Simulation summary

crystal & system & method & remark & Ta 4f core-level shift relative to the free TaF₅ molecule (solid BE from E_F, molecular BE from E_vac) [eV] & ΔE_B(Ta 4f) relative to the electrode-interior average without the defect [eV] & Ta 4f initial-state shift with respect to the average binding energy in the electrode interior of the defect-free stack [eV] & screening term of ΔBE(Ta 4f) vs. avg. BE inside the electrode without the defect [eV] \\
\hline
TaN(001)/amorphous Al₂O₃/TaN(001) with an excess of 4.8 O atoms nm⁻² & Ta atom (bonded to 1 O at 2.02 Å and 5 N at 2.14 to 2.34 Å; bonded to the added O; 4.3 Å into the electrode from the electrode's other outer plane) at interstitial O (3.3 Å into the electrode from the electrode's outer plane) in a stack & PBEsol ΔSCF on r2SCAN geometries & atoms' shifts narrowly missed their lab check; one small model of the interface; the stack has a lower, rebuilt form; includes a wider rearrangement of the stack & -11.35 & -0.07 & -0.10 & 0.03 \\